hexagonal GaN, substitutional Al on the Ga site complexed with substitutional B on the Ga site, charge +1, spin 1/2, about Cs symmetry, nucleus: Ga with 4 N at 1.93 to 2.05 Å, 5.21 Å from the atom with the most spin; HSE06 (remark: the isotropic part lacks core polarization); gallium-69 hyperfine parameter along the principal axis of weakest coupling: -4.65 MHz; ⁶⁹Ga A-tensor eigenvalue of intermediate magnitude: -8.34 MHz; principal value of A(⁶⁹Ga) with the greatest magnitude: -8.40 MHz